Computed values

Crystal	Symmetry	System	Theory	Remark	Result
AlNb$_{3}$C$_{2}$	P6$_{3}$/mmc	biaxial ε$_{∥}$ = +2%, (0001) plane	CHGNet 0.3.0 (machine-learned potential)	-	energy relative to the unstrained cell 4.538 meV/atom; mean in-plane stress, positive in tension 2.903 GPa
FePtNi2	Pmm2	+1.5% uniaxial strain along [100], other dimensions held	SevenNet-l3i5 (machine-learned potential)	-	energy relative to the unstrained cell 2.256 meV/atom; uniaxial stress, positive in tension 3.824 GPa
stannite-type CZTSe	-	biaxial ε$_{∥}$ = +1.6%, (001) plane	DFT (PBEsol)	-	energy relative to the unstrained cell 2.284 meV/atom; mean in-plane stress, positive in tension 1.057 GPa
GeSb$_{2}$SeTe$_{3}$	Cm	biaxial ε$_{∥}$ = -1%, (010) plane	rev-vdW-DF2	-	energy relative to the unstrained cell 1.386 meV/atom; mean in-plane stress, positive in tension -0.739 GPa
3C-silicon carbide	-	+1.5% shear deformation between [001] and [110]	PET-OMAD-S (machine-learned potential)	-	energy relative to the unstrained cell 1.612 meV/atom; shear stress 3.338 GPa
Si$_{7}$Ge$_{3}$Sn$_{4}$	R3m	biaxial ε$_{∥}$ = +3%, (10$\bar{1}$0) plane	PET-OMAD-S (machine-learned potential)	-	energy relative to the unstrained cell 15.03 meV/atom; mean in-plane stress, positive in tension 3.248 GPa
CdSnSbBi	Pmm2	biaxial ε$_{∥}$ = -2%, (100) plane	DFT-LDA	doubtful: it relaxed to a cell whose proportions differ from the given one's by over 8%	energy relative to the unstrained cell 4.404 meV/atom; mean in-plane stress, positive in tension -1.416 GPa
ordered Sn$_{0.5}$Ge$_{0.25}$Si$_{0.25}$O$_{2}$	Cmmm	biaxial ε$_{∥}$ = -1%, (010) plane	MACE-MPA-0 (machine-learned potential)	-	energy relative to the unstrained cell 4.229 meV/atom; mean in-plane stress, positive in tension -6.513 GPa